First-principles data

Task: estimate the HISS result for an O vacancy near the interface of orthorhombic Hf0.5Zr0.5O2(100) on amorphous Al2O3 (d = 4.6 Å from interface 2 into the orthorhombic Hf0.5Zr0.5O2 layer, nearest neighbours 1 Hf, 2 Zr) (remark: one site in one model; shallow levels aren't counted).
Answer: stable charge state with the Fermi level at the VBM of orthorhombic Hf0.5Zr0.5O2 2 e and stable charge q for E_F at the CBM of orthorhombic Hf0.5Zr0.5O2 -2 e